Calculated properties

C9H7CrNO3 (space group P-1) by r2SCAN+rVV10 → mean Bader basin volume (N) 16.6 Å³, mean Bader basin volume (H) 5.3 Å³, mean Bader basin volume (Cr) 9.1 Å³, mean Bader basin volume (C) 10.3 Å³, mean Bader basin volume (O) 19.1 Å³
Ir$_{2}$Hf$_{2}$Y (space group No. 139) by r2SCAN → states at the Fermi level per eV per atom of its element (Y 4d) 1.04, states at the Fermi level per eV per atom of its element (Hf 5d) 0.80, states at the Fermi level per eV per atom of its element (Ir 5d) 0.21
SrAl2Si2 (space group P-3m1) by r2SCAN → mean Bader basin volume (Sr) 19.6 Å³, mean Bader basin volume (Al) 8.8 Å³, mean Bader basin volume (Si) 38.0 Å³
TlN2O6 (space group P1, #1) by r2SCAN → elastic constant (C45) 3.0 GPa, elastic constant (C46) -1.1 GPa, elastic constant (C56) -1.0 GPa
NaPbF3 (space group R3c) by r2SCAN → field gradient Vzz (F) 4.41 ×10²¹ V/m², field gradient's asymmetry (F) 0.43
Pd$_{12}$NbY$_{3}$ (space group No. 123) by r2SCAN → mean Bader basin volume (Y) 13.1 Å³, mean Bader basin volume (Nb) 12.9 Å³, mean Bader basin volume (Pd) 17.8 Å³
Ba3Bi2Se6 (space group C2/m) by r2SCAN+rVV10 → electron mass (along b) 0.17 m_e, electron mass (along a) 1.3 m_e
Al$_{3}$CuPt$_{4}$ (space group No. 139) by r2SCAN → elastic constant (C11) 307 GPa, elastic constant (C12) 170 GPa, elastic constant (C13) 165 GPa, elastic constant (C33) 283 GPa, elastic constant (C44) 93.9 GPa, elastic constant (C66) 138 GPa
Zn$_{3}$MgCa$_{3}$ (space group No. 12) by r2SCAN → absorption of a small sphere in water (400 to 700 nm) 38 μm²/μm³, absorption of a small sphere in water (700 to 1350 nm) 3.3 μm²/μm³
MgNbIrZn (space group F-43m) by r2SCAN → elastic constant (C11) 207 GPa, elastic constant (C12) 149 GPa, elastic constant (C44) 99.9 GPa
Rh$_{4}$AsP (space group No. 123) by r2SCAN → mean interband ε2 from 800 to 2500 nm 14
NiMnYSi$_{2}$ (space group No. 119) by r2SCAN → magnetic moment 0.79 μB/atom